Task: estimate the r²SCAN ΔSCF on r²SCAN+rVV10 geometries result for a surface Cu atom (bonded to 9 Cu, and to 2 Co of the adsorbate; level with the adsorbate-free surface's top heavy atom) beside intact adsorbed Co2(CO)8 on bare Cu(111) (coverage 1.14 per nm²) (remark: its lab check passed, but had no case like this; at best metastable, as a reacted form is lower).
Answer: core-level Cu 2p3/2 binding energy (from the Fermi level, calibrated to one measured line) 932.75 eV, core-level Cu 2p3/2 binding-energy shift (relative to the substrate's own line) -0.05 eV, initial-state part of the Cu 2p3/2 shift (relative to the substrate's own line) -0.15 eV and final-state (screening) part of the Cu 2p3/2 shift (relative to the substrate's own line) 0.10 eV